Simulation summary

[r2SCAN] RaGaSiH (P3m1): slope of the CB edge energy vs. temperature at T = 300 K in a fixed cell = -0.12 meV/K, zero-point renormalization of the conduction band minimum at fixed lattice parameters = -23 meV, conduction band edge shift at 300 K (fixed lattice) = -49 meV
[r2SCAN] praseodymium orthovanadate (PrVO4) (I41/amd): slope of the VB edge energy vs. temperature at T = 300 K in a fixed cell = 0.49 meV/K, ZPR_v at fixed lattice constants = 294 meV, VBM renormalization at 300 K without thermal expansion = 386 meV
[r2SCAN] BaSbF5 (Pbcm): slope of the CB edge energy vs. temperature at T = 300 K in a fixed cell = -0.75 meV/K, zero-point renormalization of the conduction band minimum at fixed lattice parameters = -252 meV, conduction band edge shift at 300 K (fixed lattice) = -389 meV
[r2SCAN] orthorhombic BaCu2Se2: slope of the CB edge energy vs. temperature at T = 300 K in a fixed cell = -0.02 meV/K, zero-point renormalization of the conduction band minimum at fixed lattice parameters = -17 meV, conduction band edge shift at 300 K (fixed lattice) = -18 meV
[r2SCAN] ordered CdTe0.75S0.25 (Pmm2): slope of the VB edge energy vs. temperature at T = 300 K in a fixed cell = 0.18 meV/K, ZPR_v at fixed lattice constants = 27 meV, VBM renormalization at 300 K without thermal expansion = 72 meV
[r2SCAN] magnesium orthovanadate (Mg3V2O8) (Cmce): slope of the CB edge energy vs. temperature at T = 300 K in a fixed cell = -0.33 meV/K, zero-point renormalization of the conduction band minimum at fixed lattice parameters = -462 meV, conduction band edge shift at 300 K (fixed lattice) = -503 meV
[r2SCAN] Al2SiO5 (Pnnm): slope of the CB edge energy vs. temperature at T = 300 K in a fixed cell = -0.25 meV/K, zero-point renormalization of the conduction band minimum at fixed lattice parameters = -255 meV, conduction band edge shift at 300 K (fixed lattice) = -289 meV
[r2SCAN] MgZn2S3 (Cmc21): slope of the CB edge energy vs. temperature at T = 300 K in a fixed cell = -0.31 meV/K, zero-point renormalization of the conduction band minimum at fixed lattice parameters = -65 meV, conduction band edge shift at 300 K (fixed lattice) = -130 meV
[r2SCAN] ordered ScOBr0.5Cl0.5 (Pmm2): slope of the CB edge energy vs. temperature at T = 300 K in a fixed cell = -0.30 meV/K, zero-point renormalization of the conduction band minimum at fixed lattice parameters = -250 meV, conduction band edge shift at 300 K (fixed lattice) = -293 meV
[r2SCAN] TiRhBi (F-43m): slope of the CB edge energy vs. temperature at T = 300 K in a fixed cell = -0.14 meV/K, zero-point renormalization of the conduction band minimum at fixed lattice parameters = -18 meV, conduction band edge shift at 300 K (fixed lattice) = -50 meV
[r2SCAN] pseudowollastonite-type strontium metasilicate: slope of the CB edge energy vs. temperature at T = 300 K in a fixed cell = -0.38 meV/K, zero-point renormalization of the conduction band minimum at fixed lattice parameters = -217 meV, conduction band edge shift at 300 K (fixed lattice) = -279 meV
[r2SCAN] Mg3MoO6 (R3): slope of the CB edge energy vs. temperature at T = 300 K in a fixed cell = -0.30 meV/K, zero-point renormalization of the conduction band minimum at fixed lattice parameters = -337 meV, conduction band edge shift at 300 K (fixed lattice) = -374 meV
[r2SCAN] Sr3YIrO6 (R-3c): slope of the VB edge energy vs. temperature at T = 300 K in a fixed cell = 0.41 meV/K, ZPR_v at fixed lattice constants = 271 meV, VBM renormalization at 300 K without thermal expansion = 331 meV
[r2SCAN] zinc tungstate (ZnWO4) (P2/c): slope of the VB edge energy vs. temperature at T = 300 K in a fixed cell = 0.32 meV/K, ZPR_v at fixed lattice constants = 236 meV, VBM renormalization at 300 K without thermal expansion = 292 meV
[r2SCAN] Rb4AuICl2 (P2/m): slope of the CB edge energy vs. temperature at T = 300 K in a fixed cell = -0.44 meV/K, zero-point renormalization of the conduction band minimum at fixed lattice parameters = -76 meV, conduction band edge shift at 300 K (fixed lattice) = -176 meV
[r2SCAN] cubic magnesium germanide: slope of the VB edge energy vs. temperature at T = 300 K in a fixed cell = 0.04 meV/K, ZPR_v at fixed lattice constants = 12 meV, VBM renormalization at 300 K without thermal expansion = 20 meV
[r2SCAN] NaBa3NbO6 (R-3c): slope of the VB edge energy vs. temperature at T = 300 K in a fixed cell = 0.50 meV/K, ZPR_v at fixed lattice constants = 329 meV, VBM renormalization at 300 K without thermal expansion = 414 meV
[r2SCAN] BaCuScS3 (Cmcm): slope of the VB edge energy vs. temperature at T = 300 K in a fixed cell = 0.10 meV/K, ZPR_v at fixed lattice constants = 57 meV, VBM renormalization at 300 K without thermal expansion = 71 meV
[r2SCAN] TlDyP2Se6 (P21): slope of the VB edge energy vs. temperature at T = 300 K in a fixed cell = 0.31 meV/K, ZPR_v at fixed lattice constants = 44 meV, VBM renormalization at 300 K without thermal expansion = 117 meV
[r2SCAN] CeHf3O8 (P-1): slope of the CB edge energy vs. temperature at T = 300 K in a fixed cell = -0.04 meV/K, zero-point renormalization of the conduction band minimum at fixed lattice parameters = -768 meV, conduction band edge shift at 300 K (fixed lattice) = -766 meV
[r2SCAN] tricalcium aluminate (Ca3Al2O6) (I4/mmm): slope of the CB edge energy vs. temperature at T = 300 K in a fixed cell = -0.36 meV/K, zero-point renormalization of the conduction band minimum at fixed lattice parameters = -267 meV, conduction band edge shift at 300 K (fixed lattice) = -319 meV
[r2SCAN] strontium titanium oxide (SrTiO3) (P21/m): slope of the CB edge energy vs. temperature at T = 300 K in a fixed cell = -0.57 meV/K, zero-point renormalization of the conduction band minimum at fixed lattice parameters = -460 meV, conduction band edge shift at 300 K (fixed lattice) = -545 meV
[r2SCAN] barium diselenide (BaSe2) (C2/c): slope of the CB edge energy vs. temperature at T = 300 K in a fixed cell = -0.45 meV/K, zero-point renormalization of the conduction band minimum at fixed lattice parameters = -78 meV, conduction band edge shift at 300 K (fixed lattice) = -165 meV
[r2SCAN] BaNiO2 (Cmcm): slope of the CB edge energy vs. temperature at T = 300 K in a fixed cell = -0.77 meV/K, zero-point renormalization of the conduction band minimum at fixed lattice parameters = -240 meV, conduction band edge shift at 300 K (fixed lattice) = -381 meV